{"compound": "MnFe2Co3", "space_group": "Cmmm, orthorhombic", "system": "(010) facet, 12.0 Å slab", "method": "r2SCAN", "mean nearest-neighbor separation [Å]": 2.429, "film thickness (nucleus to nucleus) [Å]": 11.30, "shortest interatomic distance [Å]": 2.366}
{"compound": "Pt4GaSn", "space_group": "P4/mmm, tetragonal", "system": "(101) facet, 6.8 Å slab", "method": "r2SCAN", "mean nearest-neighbor separation [Å]": 2.543, "film thickness (nucleus to nucleus) [Å]": 4.786, "shortest interatomic distance [Å]": 2.451}